Calculated properties

formula & case & method & remark & result \\
\hline
the gas-phase reaction TaPhF4 → TaF4 + Ph & - & a collision-limit estimate on ωB97M-V//PBE0-D3(BJ) & not checked against measurements & log₁₀ of the upper-bound high-pressure-limit rate coefficient in s⁻¹ at 200 °C -17.2; log₁₀ of the upper-bound high-pressure-limit rate coefficient in s⁻¹ at 300 °C -10.7; log₁₀ of the upper-bound high-pressure-limit rate coefficient in s⁻¹ at 400 °C -6.2 \\
gas-phase reaction Ba(guan)2 → Ba(guan) + guan & guan: N,N'-diisopropyl-2-dimethylamidoguanidinato & a collision-limit estimate on ωB97M(2)//PBE0-D3(BJ) & not checked against measurements & log₁₀ of the upper-bound high-pressure-limit rate coefficient in s⁻¹ at 200 °C -21.1; log₁₀ of the upper-bound high-pressure-limit rate coefficient in s⁻¹ at 300 °C -13.7; log₁₀ of the upper-bound high-pressure-limit rate coefficient in s⁻¹ at 400 °C -8.6 \\
gas-phase reaction [Ba(OEt)2]2 → 2 Ba(OEt)2 & - & a collision-limit estimate on CCSD(T)//PBE0-D3(BJ) & not checked against measurements & log₁₀ of the upper-bound high-pressure-limit rate coefficient in s⁻¹ at 200 °C -3.3; log₁₀ of the upper-bound high-pressure-limit rate coefficient in s⁻¹ at 300 °C 0.9; log₁₀ of the upper-bound high-pressure-limit rate coefficient in s⁻¹ at 400 °C 3.8 \\
gas-phase reaction [LiF]2 → 2 LiF & - & a collision-limit estimate on r²SCAN-D4//PBE0-D3(BJ) & not checked against measurements & log₁₀ of the upper-bound high-pressure-limit rate coefficient in s⁻¹ at 200 °C -11.0; log₁₀ of the upper-bound high-pressure-limit rate coefficient in s⁻¹ at 300 °C -6.2; log₁₀ of the upper-bound high-pressure-limit rate coefficient in s⁻¹ at 400 °C -2.8 \\
the gas-phase reaction YCl3 → YCl2 + Cl & - & a collision-limit estimate on r²SCAN-D4//PBE0-D3(BJ) & not checked against measurements & log₁₀ of the upper-bound high-pressure-limit rate coefficient in s⁻¹ at 200 °C -40.0; log₁₀ of the upper-bound high-pressure-limit rate coefficient in s⁻¹ at 300 °C -30.0; log₁₀ of the upper-bound high-pressure-limit rate coefficient in s⁻¹ at 400 °C -23.0 \\
the gas-phase reaction Sn(SiH3)Cl3 → SnCl3 + SiH3 & - & a collision-limit estimate on PBE0-D3(BJ) & not checked against measurements & log₁₀ of the upper-bound high-pressure-limit rate coefficient in s⁻¹ at 200 °C -10.2; log₁₀ of the upper-bound high-pressure-limit rate coefficient in s⁻¹ at 300 °C -5.2; log₁₀ of the upper-bound high-pressure-limit rate coefficient in s⁻¹ at 400 °C -1.7 \\
gas-phase reaction HfH(NMe2)3 → HfH(NMe2)2 + NMe2 & - & a collision-limit estimate on ωB97M(2)//PBE0-D3(BJ) & not checked against measurements & log₁₀ of the upper-bound high-pressure-limit rate coefficient in s⁻¹ at 200 °C -26.4; log₁₀ of the upper-bound high-pressure-limit rate coefficient in s⁻¹ at 300 °C -18.3; log₁₀ of the upper-bound high-pressure-limit rate coefficient in s⁻¹ at 400 °C -12.6 \\
the gas-phase reaction MgCp(tBu) → MgCp + tBu & - & a collision-limit estimate on r²SCAN-D4//PBE0-D3(BJ) & not checked against measurements & log₁₀ of the upper-bound high-pressure-limit rate coefficient in s⁻¹ at 200 °C -0.4; log₁₀ of the upper-bound high-pressure-limit rate coefficient in s⁻¹ at 300 °C 2.9; log₁₀ of the upper-bound high-pressure-limit rate coefficient in s⁻¹ at 400 °C 5.3 \\
gas-phase reaction GaH2(OtBu) → GaH(OtBu) + H & - & a collision-limit estimate on ωB97M-V//PBE0-D3(BJ) & not checked against measurements & log₁₀ of the upper-bound high-pressure-limit rate coefficient in s⁻¹ at 200 °C -19.6; log₁₀ of the upper-bound high-pressure-limit rate coefficient in s⁻¹ at 300 °C -13.2; log₁₀ of the upper-bound high-pressure-limit rate coefficient in s⁻¹ at 400 °C -8.8 \\
gas-phase reaction LaCp3(PMe3) → LaCp3 + PMe3 & - & a collision-limit estimate on PBE0-D3(BJ) & not checked against measurements & log₁₀ of the upper-bound high-pressure-limit rate coefficient in s⁻¹ at 200 °C 8.7; log₁₀ of the upper-bound high-pressure-limit rate coefficient in s⁻¹ at 300 °C 10.5; log₁₀ of the upper-bound high-pressure-limit rate coefficient in s⁻¹ at 400 °C 11.7 \\
gas-phase reaction VCl3(SMe) → VCl3 + SMe & - & a collision-limit estimate on PBE0-D3(BJ) & not checked against measurements & log₁₀ of the upper-bound high-pressure-limit rate coefficient in s⁻¹ at 200 °C -5.2; log₁₀ of the upper-bound high-pressure-limit rate coefficient in s⁻¹ at 300 °C -1.1; log₁₀ of the upper-bound high-pressure-limit rate coefficient in s⁻¹ at 400 °C 1.8 \\
the gas-phase reaction Nb(O)Et3 → Nb(O)Et2 + Et & - & a collision-limit estimate on ωB97M(2)//PBE0-D3(BJ) & not checked against measurements & log₁₀ of the upper-bound high-pressure-limit rate coefficient in s⁻¹ at 200 °C -10.5; log₁₀ of the upper-bound high-pressure-limit rate coefficient in s⁻¹ at 300 °C -5.4; log₁₀ of the upper-bound high-pressure-limit rate coefficient in s⁻¹ at 400 °C -1.8 \\
the gas-phase reaction [Y(OtBu)3]2 → 2 Y(OtBu)3 & - & a collision-limit estimate on PBE0-D3(BJ) & not checked against measurements & log₁₀ of the upper-bound high-pressure-limit rate coefficient in s⁻¹ at 200 °C -8.8; log₁₀ of the upper-bound high-pressure-limit rate coefficient in s⁻¹ at 300 °C -3.1; log₁₀ of the upper-bound high-pressure-limit rate coefficient in s⁻¹ at 400 °C 0.9 \\
gas-phase reaction Zr(NMe2)4(py) → Zr(NMe2)4 + pyridine & py: pyridine & a collision-limit estimate on ωB97M-V//PBE0-D3(BJ) & not checked against measurements & log₁₀ of the upper-bound high-pressure-limit rate coefficient in s⁻¹ at 200 °C 12.6 \\
gas-phase reaction SeMe(OMe) → SeMe + OMe & - & a collision-limit estimate on PBE0-D3(BJ) & not checked against measurements & log₁₀ of the upper-bound high-pressure-limit rate coefficient in s⁻¹ at 200 °C -5.0; log₁₀ of the upper-bound high-pressure-limit rate coefficient in s⁻¹ at 300 °C -1.0; log₁₀ of the upper-bound high-pressure-limit rate coefficient in s⁻¹ at 400 °C 1.8 \\
gas-phase reaction AgCl(PMe3) → AgCl + PMe3 & - & a collision-limit estimate on ωB97M(2)//PBE0-D3(BJ) & not checked against measurements & log₁₀ of the upper-bound high-pressure-limit rate coefficient in s⁻¹ at 200 °C -2.6; log₁₀ of the upper-bound high-pressure-limit rate coefficient in s⁻¹ at 300 °C 0.9; log₁₀ of the upper-bound high-pressure-limit rate coefficient in s⁻¹ at 400 °C 3.4 \\
the gas-phase reaction Hf(NEt2)(OMe)3 → Hf(OMe)3 + NEt2 & - & a collision-limit estimate on PBE0-D3(BJ) & not checked against measurements & log₁₀ of the upper-bound high-pressure-limit rate coefficient in s⁻¹ at 200 °C -18.0; log₁₀ of the upper-bound high-pressure-limit rate coefficient in s⁻¹ at 300 °C -11.1; log₁₀ of the upper-bound high-pressure-limit rate coefficient in s⁻¹ at 400 °C -6.3 \\
gas-phase reaction [SnH2]2 → 2 SnH2 & - & a collision-limit estimate on r²SCAN-D4//PBE0-D3(BJ) & not checked against measurements & log₁₀ of the upper-bound high-pressure-limit rate coefficient in s⁻¹ at 200 °C -1.9; log₁₀ of the upper-bound high-pressure-limit rate coefficient in s⁻¹ at 300 °C 1.4; log₁₀ of the upper-bound high-pressure-limit rate coefficient in s⁻¹ at 400 °C 3.7 \\
the gas-phase reaction [InMe2(OiPr)]2 → 2 InMe2(OiPr) & - & a collision-limit estimate on ωB97M(2)//PBE0-D3(BJ) & not checked against measurements & log₁₀ of the upper-bound high-pressure-limit rate coefficient in s⁻¹ at 200 °C -2.8; log₁₀ of the upper-bound high-pressure-limit rate coefficient in s⁻¹ at 300 °C 1.3; log₁₀ of the upper-bound high-pressure-limit rate coefficient in s⁻¹ at 400 °C 4.2 \\
gas-phase reaction GaF(OH)2 → Ga(OH)2 + F & - & a collision-limit estimate on r²SCAN-D4//PBE0-D3(BJ) & not checked against measurements & log₁₀ of the upper-bound high-pressure-limit rate coefficient in s⁻¹ at 200 °C -39.0; log₁₀ of the upper-bound high-pressure-limit rate coefficient in s⁻¹ at 300 °C -29.3; log₁₀ of the upper-bound high-pressure-limit rate coefficient in s⁻¹ at 400 °C -22.4 \\
gas-phase reaction Si(NMe2)3(SMe) → Si(NMe2)3 + SMe & - & a collision-limit estimate on ωB97M-V//PBE0-D3(BJ) & not checked against measurements & log₁₀ of the upper-bound high-pressure-limit rate coefficient in s⁻¹ at 200 °C -22.9; log₁₀ of the upper-bound high-pressure-limit rate coefficient in s⁻¹ at 300 °C -15.5; log₁₀ of the upper-bound high-pressure-limit rate coefficient in s⁻¹ at 400 °C -10.3 \\
the gas-phase reaction AsH2(NEtMe) → AsH2 + NEtMe & - & a collision-limit estimate on ωB97M-V//PBE0-D3(BJ) & not checked against measurements & log₁₀ of the upper-bound high-pressure-limit rate coefficient in s⁻¹ at 200 °C -5.0; log₁₀ of the upper-bound high-pressure-limit rate coefficient in s⁻¹ at 300 °C -0.8; log₁₀ of the upper-bound high-pressure-limit rate coefficient in s⁻¹ at 400 °C 2.1 \\
gas-phase reaction CuCp → Cu + Cp & - & a collision-limit estimate on ωB97M-V//PBE0-D3(BJ) & not checked against measurements & log₁₀ of the upper-bound high-pressure-limit rate coefficient in s⁻¹ at 200 °C -8.4; log₁₀ of the upper-bound high-pressure-limit rate coefficient in s⁻¹ at 300 °C -3.9; log₁₀ of the upper-bound high-pressure-limit rate coefficient in s⁻¹ at 400 °C -0.8 \\
gas-phase reaction ZrCl3(OMe) → ZrCl3 + OMe & - & a collision-limit estimate on PBE0-D3(BJ) & not checked against measurements & log₁₀ of the upper-bound high-pressure-limit rate coefficient in s⁻¹ at 200 °C -32.9; log₁₀ of the upper-bound high-pressure-limit rate coefficient in s⁻¹ at 300 °C -23.9; log₁₀ of the upper-bound high-pressure-limit rate coefficient in s⁻¹ at 400 °C -17.6 \\